Calculated properties

1. added iridium atom in amorphous SiO2 of normal density made by bond switching, q = +2 e, Fermi level in mid-gap, arithmetic mean over the global-minimum sites of the cells: DD-PBE0 on r2SCAN geometries (remark: not checked against measurements; the glass is a bond-switching model) solution energy relative to a free Ir atom -0.29 eV
2. pristine (0001) facet of Re, ordered monolayer of the carboxylic acid C11H5F17O2 (R-COOH → RCOO* + ½ H2, R = 1H,1H,2H,2H-perfluorodecyl), molecules packed at 3.05 per nm², 1 to a cell: rev-vdW-DF2 (remark: not checked against measurements) energy change per molecule on reaction of the gas with the uncoated surface (negative if energy is released) -2.01 eV, energy change per unit area on reaction of the gas with the uncoated surface (negative if energy is released) -6.1 eV/nm², substrate workfunction (WF) before SAM deposition 5.26 eV
3. α-cristobalite SiO2(101) with 4.9 single silanols per nm², reaction O-H* + VOCl3 → O-VCl3(OH)* (addition across a double bond), 1.63 nm² cell: r2SCAN+rVV10 zero-point vibrational energy (ZPVE) correction to the barrier height, measured from the adsorbed state -0.06 eV, zero-point vibrational contribution to the energy of the activated complex, relative to the separated reactants -0.04 eV, change in the pre-reaction adsorption energy on including ZPE 0.02 eV, zero-point vibrational energy (ZPVE) correction to the reaction energy of the product relative to the separated reactants -0.01 eV
4. tungsten (110) after deposition of 14.2 F per nm² onto the bare surface, one impact of a neutral 25 eV Ar atom, normal incidence, aimed 0.1 Å from the highest atom (F), path passing 0.08 Å from F 1.6 Å above the top and 1.37 Å from W at the top, slab at 0 K, depth below the host's highest atom (negative above): r2SCAN molecular dynamics (remark: one trajectory, not a mean) ΔE_pot(t = 79.3 fs) 12.87 eV, ΔE_pot(t = 106.2 fs) 13.93 eV, ΔE_pot(t = 132.3 fs) 15.35 eV, ΔE_pot(t = 158.2 fs) 13.12 eV, ΔE_pot(t = 200.7 fs) 11.00 eV, ΔE_pot(t = 370.7 fs) 8.32 eV
5. Na-doped m-Hf0.5Zr0.5O2 (P21/c), 6.25 cat% Na, with 4.69% compensating O vacancies, unstressed, disorder represented by a single Hf15Zr15Na2O61 quasirandom cell: LDA (remark: not checked against measurements) mean high-frequency relative permittivity 4.91
6. CH2CH(CH2)N(ads) → CH2CHCH2(ads) + N(ads) on Al-terminated NiAl(100): harmonic transition-state theory on r2SCAN+rVV10//rev-vdW-DF2 (remark: the same calculation in rev-vdW-DF2 missed its lab check on barriers) decadic logarithm of the forward rate coefficient in s⁻¹ at 200 °C 1.8, decadic logarithm of the forward rate coefficient in s⁻¹ at 300 °C 3.9, decadic logarithm of the forward rate coefficient in s⁻¹ at 400 °C 5.3, log10 of the reverse reaction rate per site in s⁻¹ at unit coverages and 300 °C -0.3
7. wurtzite ZnO in P63mc, Pd on Zn's site, charge +1, 3 unpaired electrons, no free-carrier scattering, 1e20 defects/cm³, 300 K, relaxation-time approximation: HSE06 (partly with r2SCAN force constants) + T-matrix and Boltzmann transport (remark: the same calculation in r2SCAN missed its lab check on dopants that give free carriers; the defect's scattering is probably a little low; leaves out scattering by the defect's spin or reorientation) frequency below which phonons carry 50% of the heat 1.8 THz, Λph at 50% cumulative κph 170 nm
8. OsSi in Pm-3m, cubic, free-standing 0.62 nm thick (110) film, 3-layer slab: r2SCAN relaxed interlayer distance between layers 1 and 2 from the top 2.050 angstrom, relaxed interlayer distance between layers 2 and 3 from the top 2.049 angstrom
9. bare, unpassivated (10-10) GaN, O atom (in C4H10AlO; bonded to C and Al, and to Ga of the surface) of reacted AlMe2(OiPr) (split into C4H10AlO (on Ga and N) and CH3 (on Ga)), surface coverage 1.01 nm⁻²: HSE06 ΔSCF on r2SCAN+rVV10 geometries (remark: not checked against measurements; other products may be lower) shift in oxygen 1s binding energy from that of oxygen bonded to carbon and aluminum in dimethylaluminium isopropoxide vapour 0.17 eV
10. fluorinated m-HfO2(-111) at a coverage of 18.3 F atoms nm⁻², Hf atom (bonded to 4 N, and to F of the surface) of intact adsorbed Hf(NEtMe)4, surface coverage 0.76 nm⁻²: r2SCAN ΔSCF on r2SCAN+rVV10 geometries (remark: its lab check passed, but had no case like this; the surface is metastable, as it has a lower form; its calibration, in a metal, may not carry over; a bond of the surface opens; less sure for a transition metal in a compound) binding energy Eb of the hafnium 4f7/2 level with respect to the vacuum level of the surface without adsorbates (calibrated to one measured line) 21.61 eV
11. Ag in Fm-3m, interstitial Cl, under 1 bar of Cl2, if no compound forms: r2SCAN+rVV10 on rescaled r2SCAN geometries (remark: not checked against measurements) log10 of the chlorine solubility (atoms per host atom) at 100 °C -32.3, log10 of the chlorine solubility (atoms per host atom) at 400 °C -19.9, log10 of the chlorine solubility (atoms per host atom) at 800 °C -14.1
12. Ru2Al3 in I4/mmm, tetragonal, Os2Al3-type crystal, [110] tensile test, cell otherwise free to relax: r2SCAN (remark: past the first instability in r2SCAN) E_strain at tensile strain ε = 10% 111.3 meV per atom, E_strain at tensile strain ε = 12.5% 164.1 meV per atom, E_strain at tensile strain ε = 15% 222.6 meV per atom, E_strain at tensile strain ε = 17.5% 285.3 meV per atom, E_strain at tensile strain ε = 20% 350.8 meV per atom, E_strain at tensile strain ε = 22.5% 418.0 meV per atom
13. rhombohedral LaAlO3 in R-3c, rhombohedral, copper substitutional on aluminum, charge +2, atom: Cu with 6 O at 1.90 Å, part of the defect: r2SCAN (remark: the ground state's spin is unsure) ground-state Bader charge of Cu 1.45 e
14. P diffusion along the (11-24)[1-100] symmetric tilt grain boundary in hcp Ru: PBEsol (remark: the same calculation in r2SCAN missed its lab check) activation energy Q for diffusion parallel to [1-100], incl. any defect formation 2.62 eV, activation energy Q for diffusion parallel to [22-4-3], incl. any defect formation 2.33 eV, minimum activation energy over directions, referenced to bulk diffusion -1.64 eV, segregation-corrected activation energy difference, Qgb + E_seg − Q_bulk (easiest direction) -3.86 eV
15. amorphous indium gallium zinc oxide with an atomic ratio of In:Ga:Zn = 2:3:1, In atom (bonded to 4 O; to 5 O without the defect; 2.19 Å from the defect) at an O vacancy (charge 0; the missing O was bonded to 2 In and 2 Ga; nearest metals Ga at 1.6 Å, In at 2.0 Å, In at 2.2 Å, Ga at 2.2 Å and Zn at 3.5 Å): HSE06 on r2SCAN geometries (remark: such values missed their lab check, which had only other elements; a learned potential made the glass) indium-115 quadrupolar coupling C_Q 334 MHz
16. bare monoclinic ZrO2(-111), ligand transfer O* + SiF4 → O-SiF3* + F*, which hands F to a top Zr atom (originally bonded to 6 O), 1.33 nm² cell: HSE06-D3(BJ)//r2SCAN+rVV10 (remark: not checked against measurements; a higher saddle may lie on the way; the saddle covers only a later part of the step) Ea from the adsorbed state 0.11 eV, transition state energy with respect to the separated reactants -1.86 eV